Computed values

Within DFT-PBEsol, ScCu2Zn (Fm-3m, cubic) is found to have a volumetric mass density of 6.952 g/cc, a mean NN distance of 2.641 angstrom, a unit-cell parameter a of 6.099 angstrom and a mean Cu-site bond distance (CN = 8) of 2.641 angstrom.

Ti2TaMoSe8 (Cm, monoclinic) was studied in r²SCAN+rVV10, where its mean Ta-site bond distance (CN = 6) equals 2.582 angstrom.

Within DFT-r2SCAN, Sm4SbSe3 (I4/mmm, tetragonal) is found to have a mean density of states in a window of roughly ±0.2 eV centred on EF of 1.892 states/eV per atom, a spin polarisation in the vicinity of the Fermi level of 99.22 % and a highest spin magnetic moment among all atomic sites of 5.694 μB.

Within DFT-PBEsol, In4AlAsSb4 (R3m, rhombohedral) is found to have a calculated Eg of 0.00 eV.

Within DFT-PBEsol, Sc2O2Se (P-3m1, trigonal) (remark: without LO-TO splitting) is found to have a highest Γ-point phonon frequency of 496 cm^-1.

Within DFT-r2SCAN, FeIr2Zn (R-3m, rhombohedral) (UUDD spin arrangement) (remark: doubtful) is found to have a mean density of states in a window of roughly ±0.4 eV centred on EF of 0.610 states/eV per atom and an energy relative to the FM-initialized state of 84.48 meV per Fe atom.

Within DFT-HSE06, ilmenite-type NiTiO3 (-1% [0001] uniaxial strain) is found to have a unit-cell parameter a of 5.037 angstrom, a cell length c of 13.66 angstrom, a volumetric mass density of 5.130 g/cc, a mean NN distance of 1.898 angstrom, a shortest Ti–neighbor distance in the first coordination shell of 1.861 angstrom and a distance from titanium to the furthest atom in its first coordination sphere of 2.085 angstrom. Experimentally, unstrained NiTiO3 (R-3) has a density of 5.08 g/cm³. Experimentally, unstrained NiTiO3 (ilmenite, R-3) has a = 5.044, c = 13.819 Å.

SF6 (Im-3m) (at 6 GPa) was studied in HSE06+D3, where its calculated Eg equals 9.53 eV.